[LAK on r²SCAN geometries] amorphous In-Ga-Zn oxide (In:Ga:Zn = 1:1:2), O atom (bonded to 2 In and 2 Zn; 3.87 Å from the defect) at interstitial H (charge +1; as a hydroxyl; nearest metals Zn at 2.4 Å, Zn at 2.6 Å, Zn at 2.8 Å, Ga at 2.9 Å and In at 3.0 Å) (remark: such values missed their lab check; a learned potential made the glass; includes a lasting rearrangement of the glass): quadrupole coupling C_Q of ¹⁷O = -1.75 MHz
[HSE06 on r²SCAN geometries] non-crystalline In-Ga oxide of metal composition In:Ga = 1:2, O atom (bonded to 1 In and 2 Ga; 3.45 Å from the defect) at an O vacancy (charge 0; the missing O was bonded to 1 In and 2 Ga; nearest metals In at 1.6 Å, Ga at 1.7 Å, Ga at 2.4 Å, Ga at 3.2 Å and Ga at 3.7 Å) (remark: such values missed their lab check; a learned potential made the glass): quadrupole coupling C_Q of ¹⁷O = 5.62 MHz
[HSE06 on r²SCAN geometries] non-crystalline Ga-Zn oxide of metal composition Ga:Zn = 5:1, O atom (bonded to 4 Ga at 1.85 to 2.18 Å), quenched, defect-free, sample ID 4 (remark: such values missed their lab check; a learned potential made the glass): quadrupole coupling C_Q of ¹⁷O = 4.25 MHz
[r2SCAN] glassy In2O3, O atom (bonded to 4 In at 2.05 to 2.57 Å), quenched, defect-free, sample ID 6 (remark: such values missed their lab check; a learned potential made the glass): quadrupole coupling C_Q of ¹⁷O = 3.07 MHz, field-gradient asymmetry η = 0.83